DFT results

PdTeSe [P3m1] / LDA (VWN) / D(E) averaged from about 0.4 eV below to about 0.4 eV above E_F: 0.427 states/eV per atom